DFT results

Compound  Case  Theory  Remark  Result
Si₀.₅Ge₀.₅(100)(2×1) with two Cl per dimer (one on each atom)  etch step (*Ge)SiCl3 → *GeCl + SiCl2(g) (SiCl2 leaving; once the site has reacted with 2 HCl), Si center with initial d(Si–Cl) = 2.03, 2.03, 2.04 Å and d(Si–Ge) = 2.43 Å, breaking both the 2.03 and 2.43 Å bonds, cell area 1.22 nm²  transition-state theory on RPBE//r2SCAN+rVV10  r2SCAN+rVV10 missed its lab check on barriers; includes the strain of a crowded layer; one random arrangement of the alloy  log10 of the rate constant of crossing the barrier in s⁻¹ (25 °C) -10.1; log10 of the rate constant of crossing the barrier in s⁻¹ (250 °C) 0.1; log10 of the rate constant of crossing the barrier in s⁻¹ (600 °C) 5.6
dimerized Si(100)-(2×1), θ(H) = 1 ML, one H on every dimer atom  reaction Si-H* + MoCl5 → Si-MoCl4* + HCl (ligand exchange on a hydrogen-ended surface), A = 1.18 nm² per surface cell  transition-state theory on rev-vdW-DF2//r2SCAN+rVV10  not checked against measurements  log10 of the rate constant of crossing the barrier in s⁻¹ (from the adsorbed state, 300 °C) 6.7; log10 of the rate constant of crossing the barrier in s⁻¹ (from the adsorbed state, 400 °C) 7.6
clean Si(001)-2×1 at an in-plane strain of −3.0%  reaction Al (second layer) + Si (top layer) → Al (top layer) + Si (second layer) (direct exchange between the top two layers; the two bonded atoms swap places directly, with no adatom or vacancy to help), A = 2.22 nm² per surface cell  transition-state theory on r2SCAN+rVV10  not checked against measurements; its electronic state is in doubt; the reference surface relaxed to a lower form  log10 of the rate constant of crossing the barrier in s⁻¹ (400 °C) 5.2; log10 of the rate constant of crossing the barrier in s⁻¹ (600 °C) 7.1; log10 of the rate constant of crossing the barrier in s⁻¹ (800 °C) 8.3; log10 of the rate constant of crossing the barrier in s⁻¹ (1000 °C) 9.2
NH₂/NH-terminated β-Si₃N₄(0001) (6.0 NH₂/nm², 6.0 NH/nm²)  etch step (*N)2(*NH)Zr(NH2) + HF(g) → (*N)2(*NH)ZrF + NH3(g) (HF replacing NH2; Zr in place of the reacting Si atom; the site also has a dative bond to *NH), simulation cell of 1.50 nm²  transition-state theory on rev-vdW-DF2//r2SCAN+rVV10  r2SCAN+rVV10 missed its lab check on barriers; a barrierless path may exist; a higher saddle may lie on the way; the products lie above the transition state; the saddle covers only a later part of the step; the saddle may be that of another motion  log10 of the rate constant of crossing the barrier in s⁻¹ (from the start of the path, 25 °C) 8.4; log10 of the rate constant of crossing the barrier in s⁻¹ (from the start of the path, 250 °C) 10.3; log10 of the rate constant of crossing the barrier in s⁻¹ (from the start of the path, 600 °C) 11.3
silanol-terminated SiO₂(101) in the α-cristobalite structure, α_OH = 4.9 OH/nm² (single silanols only)  reaction O-Sn(NMe2)3* + O3 → O-Sn(NMe2)2(NMeCH2-OOOH)* (oxidant's insertion; following O-H* + Sn(NMe2)4 → O-Sn(NMe2)3* + HNMe2; the grafted Sn is bonded to one O of the surface), A = 1.63 nm² per surface cell  transition-state theory on HSE06-D3(BJ)//r2SCAN+rVV10  not checked against measurements; a higher saddle may lie on the way; a lower path may exist; an electron probably moves on adsorption; one determinant describes ozone poorly; the surface has already gained unpaired spins  log10 of the rate constant of crossing the barrier in s⁻¹ (from the adsorbed state, 100 °C) 7.5; log10 of the rate constant of crossing the barrier in s⁻¹ (from the adsorbed state, 200 °C) 8.7; log10 of the rate constant of crossing the barrier in s⁻¹ (from the adsorbed state, 300 °C) 9.5; log10 of the rate constant of crossing the barrier in s⁻¹ (from the adsorbed state, 400 °C) 10.0
hydroxylated alpha-Al₂O₃ (0001) surface with 15.3 bridging OH groups per square nanometre  reaction O-H* + AlCl3 → O-AlCl2* + HCl (first ligand exchange), A = 1.37 nm² per surface cell  transition-state theory on ωB97M-V//r2SCAN+rVV10  r2SCAN+rVV10 missed its lab check on barriers; the products lie above the transition state  log10 of the rate constant of crossing the barrier in s⁻¹ (from the adsorbed state, 100 °C) -1.3; log10 of the rate constant of crossing the barrier in s⁻¹ (from the adsorbed state, 200 °C) 1.8; log10 of the rate constant of crossing the barrier in s⁻¹ (from the adsorbed state, 300 °C) 3.8; log10 of the rate constant of crossing the barrier in s⁻¹ (from the adsorbed state, 400 °C) 5.2
InP(100)-(2×2), ending in P dimers with one H each  etch step *In + *PH + HF(g) + H2O(g) → *In-F + *PH-H + H2O(g) (HF splitting its H-F bond over In and PH, with H2O as the proton's relay), surface area of 1.39 nm² per cell  transition-state theory on HSE06-D3(BJ)//r2SCAN+rVV10  not checked against measurements  log10 of the rate constant of crossing the barrier in s⁻¹ (from the adsorbed state, 25 °C) -3.2; log10 of the rate constant of crossing the barrier in s⁻¹ (from the adsorbed state, 250 °C) 3.1; log10 of the rate constant of crossing the barrier in s⁻¹ (from the adsorbed state, 600 °C) 6.5
otherwise clean Ge(001)-2×1 under +1.5% in-plane strain  reaction BH2* → BH* + H* (decomposition of an adsorbed fragment; the group's H moves to a surface Ge atom that is three or more bonds from its site, and its B atom bonds to a surface Ge atom that is bonded to its site) at the two atoms of one dimer (Ge-BH2 and Ge-H), A = 2.64 nm² per surface cell  transition-state theory on RPBE//r2SCAN+rVV10  r2SCAN+rVV10 missed its lab check on barriers; the surface rearranged as it relaxed  log10 of the rate constant of crossing the barrier in s⁻¹ (300 °C) -1.2; log10 of the rate constant of crossing the barrier in s⁻¹ (400 °C) 0.9; log10 of the rate constant of crossing the barrier in s⁻¹ (500 °C) 2.5
clean GaN(10-10)  reaction Ge (adatom) + Ga (top layer) → Ge (top layer) + Ga (adatom) (an adatom's exchange into the top layer), 1.32 nm² cell  transition-state theory on r2SCAN+rVV10  not checked against measurements  log10 of the rate constant of crossing the barrier in s⁻¹ (700 °C) 6.4; log10 of the rate constant of crossing the barrier in s⁻¹ (900 °C) 7.4; log10 of the rate constant of crossing the barrier in s⁻¹ (1100 °C) 8.2
hydroxylated anatase TiO₂(001) carrying 4.7 singly coordinated OH per nm²  etch step *Ti + *OH + HF(g) + H2O(g) → *Ti-F + H2O(g) + H2O(g) (HF turning OH into H2O, with H2O as the proton's relay), surface area of 1.28 nm² per cell  transition-state theory on rev-vdW-DF2//r2SCAN+rVV10  not checked against measurements; the products lie above the transition state  log10 of the rate constant of crossing the barrier in s⁻¹ (from the adsorbed state, 25 °C) 2.1; log10 of the rate constant of crossing the barrier in s⁻¹ (from the adsorbed state, 250 °C) 6.5; log10 of the rate constant of crossing the barrier in s⁻¹ (from the adsorbed state, 600 °C) 8.8
otherwise H-covered 4H-SiC(0001)  reaction SiH3* → SiH2* + H* (decomposition of an adsorbed fragment; the group's H moves to a surface Si atom that is two bonds from its site) at two neighbouring top atoms (Si-SiH3 and bare Si), 0.98 nm² cell  transition-state theory on HSE06-D3(BJ)//r2SCAN+rVV10 with a ωB97M-V cluster correction  r2SCAN+rVV10 missed its lab check on barriers  log10 of the rate constant of crossing the barrier in s⁻¹ (1100 °C) 11.2; log10 of the rate constant of crossing the barrier in s⁻¹ (1350 °C) 11.4; log10 of the rate constant of crossing the barrier in s⁻¹ (1600 °C) 11.6
clean, fully strained Si₀.₇₅Ge₀.₂₅(001)-2×1, lattice-matched in plane to Si (strain −1.0%)  reaction SiH4(g) → SiH3* + H* (dissociative adsorption) at the two atoms of one dimer (bare Ge and bare Ge), A = 2.36 nm² per surface cell  transition-state theory on HSE06-D3(BJ)//r2SCAN+rVV10  r2SCAN+rVV10 missed its lab check on barriers; one random arrangement of the alloy  log10 of the rate constant of crossing the barrier in s⁻¹ (from the adsorbed state, 800 °C) 9.2; log10 of the rate constant of crossing the barrier in s⁻¹ (from the adsorbed state, 1000 °C) 9.7
otherwise H-terminated GaN(0001)  reaction NH2* + H* → NH3(g) (recombinative desorption) at two neighbouring top atoms (B-NH2 and Ga-H), 3/4 ML H, 1.05 nm² supercell  transition-state theory on HSE06-D3(BJ)//r2SCAN+rVV10  r2SCAN+rVV10 missed its lab check on barriers; the products lie above the transition state; the reference surface relaxed to a lower form  log10 of the rate constant of crossing the barrier in s⁻¹ (700 °C) 5.3; log10 of the rate constant of crossing the barrier in s⁻¹ (900 °C) 6.6; log10 of the rate constant of crossing the barrier in s⁻¹ (1100 °C) 7.5
hydroxylated hexagonal La2O3(0001), with 10.0 OH per nm²  reaction O-Hf(NEtMe)3* + H2O → O-Hf(NEtMe)2(OH)* + HNEtMe (co-reactant's ligand exchange; following O-H* + Hf(NEtMe)4 → O-Hf(NEtMe)3* + HNEtMe; the grafted Hf is bonded to one O and one OH of the surface), 1.20 nm² cell  transition-state theory on rev-vdW-DF2//r2SCAN+rVV10  r2SCAN+rVV10 missed its lab check on barriers; the barrier may be largely the molecule's release from another site  log10 of the rate constant of crossing the barrier in s⁻¹ (from the adsorbed state, 100 °C) 9.3; log10 of the rate constant of crossing the barrier in s⁻¹ (from the adsorbed state, 200 °C) 10.1; log10 of the rate constant of crossing the barrier in s⁻¹ (from the adsorbed state, 300 °C) 10.6; log10 of the rate constant of crossing the barrier in s⁻¹ (from the adsorbed state, 400 °C) 10.9
adsorbate-free Ru(0001)  reaction Ti(NMe2)3* → Ti(NMe2)2* + NMe2* (further dissociation; following Ti(NMe2)4 → Ti(NMe2)3* + NMe2*; the grafted Ti is bonded to three Ru of the surface), A = 1.01 nm² per surface cell  transition-state theory on RPBE//r2SCAN+rVV10  not checked against measurements  log10 of the rate constant of crossing the barrier in s⁻¹ (100 °C) 3.7; log10 of the rate constant of crossing the barrier in s⁻¹ (200 °C) 5.6; log10 of the rate constant of crossing the barrier in s⁻¹ (300 °C) 6.9; log10 of the rate constant of crossing the barrier in s⁻¹ (400 °C) 7.8
otherwise adsorbate-free In₀.₅Ga₀.₅P(110) surface  reaction CH3* + H* → CH4(g) (recombinative desorption) at two bonded surface atoms (Ga-CH3 and P-H), A = 1.36 nm² per surface cell  transition-state theory on RPBE//r2SCAN+rVV10  r2SCAN+rVV10 missed its lab check on barriers; a higher saddle may lie on the way; one random arrangement of the alloy  log10 of the rate constant of crossing the barrier in s⁻¹ (400 °C) 0.9; log10 of the rate constant of crossing the barrier in s⁻¹ (550 °C) 3.2; log10 of the rate constant of crossing the barrier in s⁻¹ (700 °C) 4.7
hydroxylated monoclinic-phase HfO₂ (1̄11), OH site density 2.3 per nm² terminal plus 2.3 per nm² bridging  reaction (O)2Hf(NMe2)2* + H2O → (O)2Hf(NMe2)(OH)* + HNMe2 (co-reactant's ligand exchange; following O-H* + Hf(NMe2)4 → O-Hf(NMe2)3* + HNMe2 and then O-H* + O-Hf(NMe2)3* → (O)2Hf(NMe2)2* + HNMe2; the grafted Hf is bonded to four O of the surface), A = 1.31 nm² per surface cell  transition-state theory on rev-vdW-DF2//r2SCAN+rVV10  r2SCAN+rVV10 missed its lab check on barriers; the barrier may be largely the molecule's release from another site; the products lie above the transition state  log10 of the rate constant of crossing the barrier in s⁻¹ (from the adsorbed state, 100 °C) 4.3; log10 of the rate constant of crossing the barrier in s⁻¹ (from the adsorbed state, 200 °C) 6.1; log10 of the rate constant of crossing the barrier in s⁻¹ (from the adsorbed state, 300 °C) 7.3; log10 of the rate constant of crossing the barrier in s⁻¹ (from the adsorbed state, 400 °C) 8.1
wurtzite-structured ZnO(101̄0) with no adsorbates  reaction MoO2Cl2 → MoO2Cl* + Cl* (dissociative adsorption), A = 1.34 nm² per surface cell  transition-state theory on RPBE//r2SCAN+rVV10  r2SCAN+rVV10 missed its lab check on barriers; a lower path may exist  log10 of the rate constant of crossing the barrier in s⁻¹ (from the adsorbed state, 100 °C) 6.6; log10 of the rate constant of crossing the barrier in s⁻¹ (from the adsorbed state, 200 °C) 7.7; log10 of the rate constant of crossing the barrier in s⁻¹ (from the adsorbed state, 300 °C) 8.4; log10 of the rate constant of crossing the barrier in s⁻¹ (from the adsorbed state, 400 °C) 8.9
H-covered GaN(0001), strained by −3.0% in its plane  reaction H* + H* → H2(g) (recombinative desorption) at two neighbouring top atoms (Ga-H and Ga-H), 3/4 ML H, 0.99 nm² supercell  transition-state theory on HSE06-D3(BJ)//r2SCAN+rVV10  r2SCAN+rVV10 missed its lab check on barriers  log10 of the rate constant of crossing the barrier in s⁻¹ (700 °C) 0.4; log10 of the rate constant of crossing the barrier in s⁻¹ (900 °C) 2.8; log10 of the rate constant of crossing the barrier in s⁻¹ (1100 °C) 4.5
hydrogen-covered Si(001)-(2×1) surface, apart from the reaction site, with one tin atom directly underneath that site  reaction SiHCl3(g) → SiHCl2* + Cl* (dissociative adsorption) at the two atoms of one dimer (bare Si and bare Si), A = 2.36 nm² per surface cell  transition-state theory on HSE06-D3(BJ)//r2SCAN+rVV10  r2SCAN+rVV10 missed its lab check on barriers  log10 of the rate constant of crossing the barrier in s⁻¹ (from the adsorbed state, 800 °C) 11.1; log10 of the rate constant of crossing the barrier in s⁻¹ (from the adsorbed state, 1000 °C) 11.2
adsorbate-free amorphous InGaZnO₄  etch step Br2(g) → Br (on 1 In and 1 Zn) + Br (on 1 O) (Br2 breaking its Br-Br bond), simulation cell of 1.16 nm²  transition-state theory on r2SCAN+rVV10  not checked against measurements; a lower path may exist; one patch of a glass that a learned potential made  log10 of the rate constant of crossing the barrier in s⁻¹ (from an intermediate, 25 °C) 6.2; log10 of the rate constant of crossing the barrier in s⁻¹ (from an intermediate, 250 °C) 8.8; log10 of the rate constant of crossing the barrier in s⁻¹ (from an intermediate, 600 °C) 10.2
OH-covered bixbyite In₂O₃(111), bridging OH site density 3.4 per nm²  reaction OH* + MeSO3H → O3SMe* + H2O (surface group's replacement), A = 1.78 nm² per surface cell  transition-state theory on ωB97M-V//r2SCAN+rVV10  not checked against measurements; a barrierless path may exist; a higher saddle may lie on the way; a lower path may exist; the product isn't quite the equation's; the products lie above the transition state; the saddle covers only a later part of the step  log10 of the rate constant of crossing the barrier in s⁻¹ (from the start of the path, 100 °C) 11.4; log10 of the rate constant of crossing the barrier in s⁻¹ (from the start of the path, 200 °C) 11.7; log10 of the rate constant of crossing the barrier in s⁻¹ (from the start of the path, 300 °C) 11.9; log10 of the rate constant of crossing the barrier in s⁻¹ (from the start of the path, 400 °C) 12.1
Ga-substituted, otherwise H-terminated Si(001)-2×1 (a single Ga, paired with the first atom in its dimer)  reaction Cl* + H* → HCl(g) (recombinative desorption) at neighbouring atoms of two dimers in one row (Si-Cl and Si-H), no H bonded to Ga, surface unit cell of 2.36 nm²  transition-state theory on RPBE//r2SCAN+rVV10  r2SCAN+rVV10 missed its lab check on barriers; a lower path may exist; the products lie above the transition state  log10 of the rate constant of crossing the barrier in s⁻¹ (400 °C) -5.8; log10 of the rate constant of crossing the barrier in s⁻¹ (600 °C) -1.3; log10 of the rate constant of crossing the barrier in s⁻¹ (800 °C) 1.5; log10 of the rate constant of crossing the barrier in s⁻¹ (1000 °C) 3.5
bare GaP(110)  reaction Zn (adatom) + Ga (top layer) → Zn (top layer) + Ga (adatom) (an adatom's exchange into the top layer), A = 1.25 nm² per surface cell  transition-state theory on RPBE//r2SCAN+rVV10  not checked against measurements  log10 of the rate constant of crossing the barrier in s⁻¹ (400 °C) 3.2; log10 of the rate constant of crossing the barrier in s⁻¹ (550 °C) 4.9; log10 of the rate constant of crossing the barrier in s⁻¹ (700 °C) 6.2
RuAl(110), terrace coverage 1.0 Cl/nm²  etch step *Al + *Cl → AlCl(g) (the Al is an adatom, and takes Cl from the terrace), surface area of 1.00 nm² per cell  transition-state theory on RPBE//r2SCAN+rVV10  not checked against measurements; its electronic state is in doubt; r2SCAN+rVV10's magnetism here may be an artefact; the products lie above the transition state  log10 of the rate constant of crossing the barrier in s⁻¹ (25 °C) 8.4; log10 of the rate constant of crossing the barrier in s⁻¹ (250 °C) 10.4; log10 of the rate constant of crossing the barrier in s⁻¹ (600 °C) 11.5
fluorinated β-Ga₂O₃(010) with 11.6×10¹⁴ F/cm²  ligand transfer F* + AlH(CH3)2 → H* + AlF(CH3)2, which hands H to a top Ga atom (originally bonded to 3 F and 2 O), surface area of 1.37 nm² per cell  transition-state theory on rev-vdW-DF2//r2SCAN+rVV10  r2SCAN+rVV10 missed its lab check on barriers; a lower path may exist; the products lie above the transition state; the surface is metastable, as it has a lower form  log10 of the rate constant of crossing the barrier in s⁻¹ (from the adsorbed state, 150 °C) 7.7; log10 of the rate constant of crossing the barrier in s⁻¹ (from the adsorbed state, 250 °C) 8.7; log10 of the rate constant of crossing the barrier in s⁻¹ (from the adsorbed state, 350 °C) 9.3
AlN(101̄0) with adsorbed NH₂ (one per top Al) and H (one per top N)  reaction N-H* + N-AlEt2* → (N)2AlEt* + C2H6 (later ligand exchange; following N-H* + AlEt3 → N-AlEt2* + C2H6; the grafted Al is bonded to one N and one NH2 of the surface), A = 0.93 nm² per surface cell  transition-state theory on rev-vdW-DF2//r2SCAN+rVV10  r2SCAN+rVV10 missed its lab check on barriers; a higher saddle may lie on the way; a lower path may exist  log10 of the rate constant of crossing the barrier in s⁻¹ (100 °C) -3.2; log10 of the rate constant of crossing the barrier in s⁻¹ (200 °C) 0.1; log10 of the rate constant of crossing the barrier in s⁻¹ (300 °C) 2.3; log10 of the rate constant of crossing the barrier in s⁻¹ (400 °C) 3.9
Rh(111) whose terrace holds 1.0 Br atoms per nm²  etch step *RhBr2 + *Br → RhBr3(g) (the Rh is an adatom, and takes Br from the terrace), surface area of 0.99 nm² per cell  transition-state theory on RPBE//r2SCAN+rVV10  not checked against measurements; a higher saddle may lie on the way; its electronic state is in doubt; r2SCAN+rVV10's magnetism here may be an artefact; the products lie above the transition state  log10 of the rate constant of crossing the barrier in s⁻¹ (25 °C) 7.6; log10 of the rate constant of crossing the barrier in s⁻¹ (250 °C) 9.8; log10 of the rate constant of crossing the barrier in s⁻¹ (600 °C) 11.0
Ir(111) whose terrace holds 1.0 Br atoms per nm²  etch step *IrBr + *Br → IrBr2(g) (the Ir is an adatom, and takes Br from the terrace), surface area of 1.02 nm² per cell  transition-state theory on rev-vdW-DF2//r2SCAN+rVV10  not checked against measurements; the products lie above the transition state; the saddle may be that of another motion  log10 of the rate constant of crossing the barrier in s⁻¹ (25 °C) 8.0; log10 of the rate constant of crossing the barrier in s⁻¹ (250 °C) 9.9; log10 of the rate constant of crossing the barrier in s⁻¹ (600 °C) 11.0